Crystal  Space group  Case  Theory  Remark  Result
clean ruthenium (0001) surface  -  reaction RuCpEt(CO)2 → Ru(C5H5)Et(CO)* + CO* (RuCpEt(CO)2 = dicarbonyl(cyclopentadienyl)(ethyl)ruthenium) at a full inhibitor layer of acetylacetone (enol) (bound by Hacac → C5H7O2* + ½ H2; 2.5 per nm²), less one molecule per cell,, 1.57 nm² cell, gas at 10 Pa  transition-state theory on rev-vdW-DF2//r²SCAN+rVV10  not checked against measurements; from a constrained structure, not a true saddle; the top may be a constrained point on the way into the layer; with estimated vibrations  log10 of the rate constant of the reaction from the adsorbed state in s⁻¹ (250 °C) 5.3
FeSi-type RuSi  P213, No. 198  interstitial carbon (C_i)  r²SCAN with HSE06 band edges  a lower state may be missing; a further charge may be stable; this method missed its lab check  highest stable charge 2 e; lowest stable charge 0.00 e
rhombohedral ZnInGaO4  R3m, No. 160  tin substituting for gallium (Sn_Ga), ordered model, charge +1, no free-carrier scattering, 1e20 defects/cm³, averaged over directions  HSE06 (partly with r²SCAN force constants) + T-matrix and Boltzmann transport  the same calculation in r2SCAN missed its lab check on dopants that give free carriers; the defect's scattering is probably a little low; the real, disordered material conducts heat much less well  lattice thermal conductivity at 300 K (free paths limited by boundaries to 20 nm) 5.53 W/(m K); lattice thermal conductivity at 300 K (free paths limited by boundaries to 100 nm) 9.90 W/(m K); lattice thermal conductivity at 300 K (free paths limited by boundaries to 1000 nm) 16.9 W/(m K)
pair of neutral Ga and Sr atoms in vacuum  -  lowest electronic state found, classical scattering by the repulsive part of the potential, by centre-of-mass energy  scalar-relativistic ωB97M-V  not checked against measurements  momentum-transfer cross section (at 100 eV) 4.33 Å²; momentum-transfer cross section (at 300 eV) 2.58 Å²; momentum-transfer cross section (at 1000 eV) 1.41 Å²; momentum-transfer cross section (at 3000 eV) 0.744 Å²